Calculated properties

formula  system  method  remark  result
amorphous InGaZnO4  In atom (with a share of the trapped electrons; neighbours O at 2.15, 2.17, 2.27 and 2.35 Å; nearest metal Zn at 2.69 Å; 3.96 Å from the defect) at interstitial H (charge -1; as a hydroxyl; nearest metals Ga at 2.3 Å, Ga at 2.4 Å, Ga at 2.7 Å, Zn at 2.7 Å and Zn at 2.7 Å)  LAK ΔSCF on r2SCAN geometries  not checked against measurements; a learned potential made the glass; the structure isn't a minimum in HSE06; it may ionize in a larger cell; metals trap two of the electrons, and in HSE06 such forms are almost never as stable as charge +1; includes a lasting rearrangement of the glass; without the cell's charged background, about 0.2 eV higher per unit of positive charge  core-level In 3d binding-energy shift (relative to its element's mean in the defect-free film) -0.38 eV
amorphous multicomponent oxide with In, Ga and Zn cations in a mole ratio of 5:1:6  In atom (with a share of the trapped electrons; neighbours O at 2.07, 2.11 and 2.14 Å; H at 2.40 Å; nearest metal In at 2.79 Å; 2.09 Å from the defect) at an O vacancy holding one H (charge -1; as H on metal; the missing O was bonded to 2 In and 2 Zn; nearest metals Zn at 2.0 Å, Zn at 2.1 Å, In at 2.1 Å, In at 2.3 Å and In at 3.7 Å)  LAK ΔSCF on r2SCAN geometries  not checked against measurements; a learned potential made the glass; metals trap two of the electrons, and in HSE06 such forms are almost never as stable as charge +1; includes a lasting rearrangement of the glass; without the cell's charged background, about 0.2 eV higher per unit of positive charge  core-level In 3d binding-energy shift (relative to its element's mean in the defect-free film) -0.20 eV
amorphous multicomponent oxide with In, Ga and Zn cations in a mole ratio of 3:1:1  In atom (with a share of the trapped electrons; neighbours O at 2.15, 2.16, 2.20, 2.22 and 2.35 Å; nearest metal Ga at 2.96 Å; 1.93 Å from the defect) at an O vacancy (charge 0; the missing O was bonded to 2 In and 1 Ga; nearest metals Ga at 1.6 Å, In at 1.9 Å, In at 2.6 Å, In at 3.5 Å and In at 3.7 Å)  r2SCAN ΔSCF  not checked against measurements; a learned potential made the glass; it may ionize in a larger cell  core-level In 3d binding-energy shift (relative to its element's mean in the defect-free film) -0.63 eV
amorphous In-Ga-O with In:Ga = 3:1  In atom (neighbours O at 2.17, 2.20, 2.24, 2.26, 2.27 and 2.33 Å; nearest metal Ga at 2.94 Å; 1.98 Å from the defect) at an O vacancy (charge +2; the missing O was bonded to 4 In; nearest metals In at 2.0 Å, In at 2.2 Å, In at 2.3 Å, In at 3.0 Å and Ga at 3.2 Å)  HSE06 ΔSCF on r2SCAN geometries  not checked against measurements; a learned potential made the glass; without the cell's charged background, about 0.2 eV higher per unit of positive charge  core-level In 3d binding-energy shift (relative to its element's mean in the defect-free film) 0.78 eV
amorphous multicomponent oxide with In, Ga and Zn cations in a mole ratio of 10:1:1  nearest metal to an H on metal at an O vacancy holding one H (charge -1; with two electrons trapped on metals)  r2SCAN ΔSCF  not checked against measurements; a learned potential made the glass; without the cell's charged background, about 0.2 eV higher per unit of positive charge; most sites may ionize in a larger cell; some sites include a lasting rearrangement of the glass; most sites are probably less stable than at charge +1  core-level In 3d binding-energy shift (relative to its element's mean in the defect-free film, mean over 7 sites where that is In) 0.14 eV; core-level In 3d binding-energy shift (relative to its element's mean in the defect-free film, lowest of 7 sites where that is In) -0.02 eV; core-level In 3d binding-energy shift (relative to its element's mean in the defect-free film, highest of 7 sites where that is In) 0.37 eV
amorphous In-Ga-Zn oxide (In:Ga:Zn = 3:1:2)  In atom (with a share of the trapped electrons; neighbours O at 2.11, 2.22, 2.23 and 2.41 Å; nearest metal In at 2.84 Å; 5.45 Å from the defect) at interstitial H (charge -1; as a hydroxyl; nearest metals Ga at 2.4 Å, In at 2.6 Å, Zn at 2.7 Å, In at 2.7 Å and In at 2.9 Å)  HSE06 ΔSCF on r2SCAN geometries  not checked against measurements; a learned potential made the glass; metals trap two of the electrons, and in HSE06 such forms are almost never as stable as charge +1; includes a lasting rearrangement of the glass; without the cell's charged background, about 0.2 eV higher per unit of positive charge  core-level In 3d binding-energy shift (relative to its element's mean in the defect-free film) -0.08 eV
amorphous multicomponent oxide with In, Ga and Zn cations in a mole ratio of 2:1:1  In atom (with a share of the trapped electrons; neighbours O at 2.15, 2.19, 2.23, 2.36 and 2.64 Å; nearest metal In at 3.07 Å; 3.87 Å from the defect) at interstitial H (charge -1; as a hydroxyl; nearest metals Ga at 2.5 Å, Ga at 2.6 Å, In at 2.8 Å, Ga at 3.1 Å and Ga at 3.1 Å)  LAK ΔSCF on r2SCAN geometries  not checked against measurements; a learned potential made the glass; it may ionize in a larger cell; metals trap two of the electrons, and in HSE06 such forms are almost never as stable as charge +1; includes a lasting rearrangement of the glass; without the cell's charged background, about 0.2 eV higher per unit of positive charge  core-level In 3d binding-energy shift (relative to its element's mean in the defect-free film) -0.44 eV
amorphous In-Ga-O with In:Ga = 1:1  In atom (neighbours O at 2.03, 2.07, 2.09, 2.16 and 2.25 Å; nearest metal In at 3.15 Å; 2.83 Å from the defect) at interstitial H (charge +1; as a hydroxyl; nearest metals In at 2.6 Å, Ga at 2.8 Å, In at 2.8 Å, Ga at 3.0 Å and Ga at 3.0 Å)  r2SCAN ΔSCF  not checked against measurements; a learned potential made the glass; without the cell's charged background, about 0.2 eV higher per unit of positive charge  core-level In 3d binding-energy shift (relative to its element's mean in the defect-free film) 0.42 eV
amorphous In-Ga oxide (In:Ga = 1:2)  metal with a share of the trapped electrons at interstitial H (charge -1; with two electrons trapped on metals)  LAK ΔSCF on r2SCAN geometries  not checked against measurements; a learned potential made the glass; without the cell's charged background, about 0.2 eV higher per unit of positive charge; some sites may ionize in a larger cell; most sites include a lasting rearrangement of the glass; most sites are probably less stable than at charge +1  core-level In 3d binding-energy shift (relative to its element's mean in the defect-free film, mean over 12 sites where that is In) -0.44 eV; core-level In 3d binding-energy shift (relative to its element's mean in the defect-free film, lowest of 12 sites where that is In) -0.99 eV; core-level In 3d binding-energy shift (relative to its element's mean in the defect-free film, highest of 12 sites where that is In) 0.32 eV; core-level In 3d binding-energy shift (relative to its element's mean in the defect-free film, mean over the 3 sites where it's bonded to 3 O) -0.17 eV; core-level In 3d binding-energy shift (relative to its element's mean in the defect-free film, mean over the 5 sites where it's bonded to 4 O) -0.52 eV; core-level In 3d binding-energy shift (relative to its element's mean in the defect-free film, mean over the 3 sites where it's bonded to 5 O) -0.56 eV
amorphous In₂O₃  In atom (neighbours O at 2.06, 2.11, 2.14 and 2.17 Å; H at 1.88 Å; nearest metal In at 3.17 Å; 1.88 Å from the defect) at an O vacancy holding two H (charge +2; as one H on metal and a hydroxyl; the missing O was bonded to 4 In; nearest metals In at 2.1 Å, In at 2.5 Å, In at 2.8 Å, In at 2.9 Å and In at 3.5 Å)  HSE06 ΔSCF on r2SCAN geometries  not checked against measurements; a learned potential made the glass; without the cell's charged background, about 0.2 eV higher per unit of positive charge  core-level In 3d binding-energy shift (relative to its element's mean in the defect-free film) 0.35 eV
amorphous In-Zn-O with In:Zn = 1:3  In atom (neighbours O at 2.16, 2.18, 2.18, 2.20, 2.23 and 2.34 Å; nearest metal Zn at 3.03 Å), defect-free, melt-quenched sample 4  LAK ΔSCF on r2SCAN geometries  not checked against measurements; a learned potential made the glass  core-level In 3d binding-energy shift (relative to its element's mean in the defect-free film) -0.02 eV
amorphous In-Ga oxide (In:Ga = 1:5)  In atom (neighbours O at 2.07, 2.12, 2.13, 2.14, 2.26 and 2.64 Å; nearest metal Ga at 3.03 Å; 2.43 Å from the defect) at interstitial H (charge +1; as a hydroxyl; nearest metals In at 2.4 Å, Ga at 2.5 Å, In at 2.6 Å, Ga at 3.0 Å and Ga at 3.4 Å)  HSE06 ΔSCF on r2SCAN geometries  not checked against measurements; a learned potential made the glass; without the cell's charged background, about 0.2 eV higher per unit of positive charge  core-level In 3d binding-energy shift (relative to its element's mean in the defect-free film) 0.00 eV
InP (indium phosphide)  arsenic dopant on an indium site (As(In)), charge 0, atom: In with 4 P at 2.55 to 2.57 Å, 4.2 Å from the defect  PBEsol ΔSCF on r2SCAN geometries  such values missed their lab check, which had only other elements; one k-point can split like atoms by about 0.3 eV  core-level In 3d binding-energy shift (relative to the perfect crystal) 0.02 eV
Al₂O₃-covered, cation-terminated In₀.₅Ga₀.₅As(001)  In atom (bonded to 3 As at 2.57 to 2.58 Å; 3.1 Å from the defect's centre; 3.7 Å into the In0.5Ga0.5As from the interface) at an As vacancy (charge +1; 1.9 Å into the In0.5Ga0.5As from the interface) in a stack  r2SCAN ΔSCF on HSE06 geometries  atoms' shifts narrowly missed their lab check; one small model of the interface; the alloy is an ordered stand-in; not converged with the cell's size  core-level In 3d binding-energy shift (relative to the mean line inside the In0.5Ga0.5As without the defect) 0.59 eV
non-crystalline Al₂O₃ layer over a non-crystalline In₃GaZn₂O₈ underlayer  In atom (bonded to 6 O at 2.07 to 2.46 Å; 3.1 Å from the defect's centre; 1.4 Å into the amorphous In3GaZn2O8 from the interface) at interstitial H (charge +1; 1.2 Å into the amorphous Al2O3 from the interface) in a stack  PBEsol ΔSCF on HSE06 geometries  atoms' shifts narrowly missed their lab check; one small model of the interface; includes a wider rearrangement of the stack  core-level In 3d binding-energy shift (relative to the same atom without the defect) 0.34 eV; initial-state part of the In 3d shift (relative to the same atom without the defect) 0.35 eV; final-state (screening) part of the In 3d shift (relative to the same atom without the defect) -0.01 eV
amorphous Al2O3 on amorphous InGaZnO4  In atom (bonded to 4 O at 2.06 to 2.12 Å; 2.5 Å from the defect's centre; 0.4 Å into the amorphous Al2O3 from the interface) at an O vacancy (charge +2; 2.0 Å into the amorphous Al2O3 from the interface) in a stack  PBEsol ΔSCF on HSE06 geometries  atoms' shifts narrowly missed their lab check; one small model of the interface; includes a wider rearrangement of the stack; not converged with the cell's size  core-level In 3d binding-energy shift (relative to the same atom without the defect) 0.53 eV; initial-state part of the In 3d shift (relative to the same atom without the defect) 0.56 eV
amorphous multicomponent oxide with In, Ga and Zn cations in a mole ratio of 3:2:1  In atom (neighbours O at 2.00, 2.09, 2.15, 2.17 and 2.20 Å; nearest metal Ga at 2.82 Å), defect-free, melt-quenched sample 1  LAK ΔSCF on r2SCAN geometries  not checked against measurements; a learned potential made the glass  core-level In 3d binding-energy shift (relative to its element's mean in the defect-free film) 0.09 eV
amorphous multicomponent oxide with In, Ga and Zn cations in a mole ratio of 1:2:1  In atom (neighbours O at 2.03, 2.12, 2.14, 2.16, 2.26 and 2.59 Å; nearest metal Ga at 3.24 Å; 2.59 Å from the defect) at interstitial H (charge +1; as a hydroxyl; nearest metals In at 2.5 Å, Ga at 2.5 Å, In at 2.6 Å, Ga at 3.0 Å and Ga at 3.0 Å)  LAK ΔSCF on r2SCAN geometries  not checked against measurements; a learned potential made the glass; includes a lasting rearrangement of the glass; without the cell's charged background, about 0.2 eV higher per unit of positive charge  core-level In 3d binding-energy shift (relative to its element's mean in the defect-free film) 0.08 eV
amorphous In-Ga-Zn oxide (In:Ga:Zn = 1:1:2)  metal with a share of the trapped electrons at interstitial H (charge -1; with two electrons trapped on metals)  LAK ΔSCF on r2SCAN geometries  not checked against measurements; a learned potential made the glass; without the cell's charged background, about 0.2 eV higher per unit of positive charge; some sites may ionize in a larger cell; some sites aren't minima in HSE06; most sites include a lasting rearrangement of the glass; most sites are probably less stable than at charge +1  core-level In 3d binding-energy shift (relative to its element's mean in the defect-free film, mean over 20 sites where that is In) -0.46 eV; core-level In 3d binding-energy shift (relative to its element's mean in the defect-free film, lowest of 20 sites where that is In) -1.07 eV; core-level In 3d binding-energy shift (relative to its element's mean in the defect-free film, highest of 20 sites where that is In) 0.02 eV; core-level In 3d binding-energy shift (relative to its element's mean in the defect-free film, mean over the 8 sites where it's bonded to 3 O) -0.43 eV; core-level In 3d binding-energy shift (relative to its element's mean in the defect-free film, mean over the 9 sites where it's bonded to 4 O) -0.50 eV; core-level In 3d binding-energy shift (relative to its element's mean in the defect-free film, mean over the 3 sites where it's bonded to 5 O) -0.41 eV
non-crystalline SiO₂ layer over a non-crystalline InGaZnO₄ underlayer  In atom (bonded to 4 O at 1.95 to 2.20 Å; 3.1 Å from the defect's centre; 0.7 Å into the amorphous SiO2 from the interface) at an O vacancy with added H (charge +3; 1.2 Å into the amorphous InGaZnO4 from the interface) in a stack  r2SCAN ΔSCF on HSE06 geometries  atoms' shifts narrowly missed their lab check; one small model of the interface; includes a wider rearrangement of the stack; atoms move off their sites; the passivant doesn't stay bonded at the defect; a final state kept from drawing electrons into an empty level; includes this model's interface dipole  core-level In 3d binding-energy shift (relative to the mean line inside the amorphous InGaZnO4 without the defect) 1.83 eV
amorphous In-Ga-Zn oxide (In:Ga:Zn = 1:3:2)  In atom (with a share of the trapped electrons; neighbours O at 2.06, 2.17, 2.24 and 2.43 Å; nearest metal Ga at 2.57 Å; 4.96 Å from the defect) at an O vacancy holding one H (charge -1; as H on metal; the missing O was bonded to 2 Ga and 1 Zn; nearest metals Zn at 1.9 Å, Ga at 2.0 Å, Ga at 2.7 Å, Ga at 3.2 Å and In at 3.4 Å)  r2SCAN ΔSCF  not checked against measurements; a learned potential made the glass; metals trap two of the electrons, and in HSE06 such forms are almost never as stable as charge +1; without the cell's charged background, about 0.2 eV higher per unit of positive charge  core-level In 3d binding-energy shift (relative to its element's mean in the defect-free film) -0.51 eV
amorphous multicomponent oxide with In, Ga and Zn cations in a mole ratio of 4:1:1  In atom (neighbours O at 2.13, 2.14, 2.16 and 2.17 Å; H at 1.84 Å; nearest metal In at 3.17 Å; 1.84 Å from the defect) at an O vacancy holding two H (charge 0; as two H on metals; the missing O was bonded to 4 In; nearest metals In at 2.2 Å, In at 2.2 Å, In at 2.2 Å, In at 2.3 Å and In at 3.7 Å)  HSE06 ΔSCF on r2SCAN geometries  not checked against measurements; a learned potential made the glass; includes a lasting rearrangement of the glass  core-level In 3d binding-energy shift (relative to its element's mean in the defect-free film) 0.34 eV